With r2SCAN+rVV10, we obtain for a surface Si atom (bonded to 3 Si, and to C of the adsorbate; 1.3 Å below the adsorbate-free surface's top heavy atom) beside reacted CO (inserted into a surface Si-Si bond) on bare Si(111), with adatoms and rest atoms (2×2) (coverage 0.65 per nm²) (remark: the real surface's full reconstruction is left out; other products may be lower) a shortest Si–Si bond length of 2.39 angstrom, a largest bonded Si–Si distance of 2.40 angstrom and a Si(surface)-C(adsorbate) bond distance of 1.97 angstrom.